First-principles data

interface between Sr and Si (111) | r2SCAN | interfacial energy γ: -0.752 J/m2
I-4 Cu2ZnGeTe4(001) on Imma Zn2SnO4(001) [spinel (100)] | r2SCAN+rVV10 with HSE06 band edges | VBO (Cu2ZnGeTe4 relative to Zn2SnO4): 2.57 eV | CBO (Cu2ZnGeTe4 relative to Zn2SnO4): 0.141 eV